DFT results

Calculations on GaAlBi2 (P-4m2) (+2% uniaxial strain along [001], other dimensions held) with LDA yield a lowest optical-branch frequency at the BZ center (negative for an imaginary mode) of 38.29 cm^-1. Calculations on CsCrFe$_4$O$_7$ (Cmc2$_1$) with PBE+U yield a unit-cell parameter a of 6.196 angstrom, a lattice constant b of 10.96 angstrom and a unit-cell edge length c of 10.14 angstrom.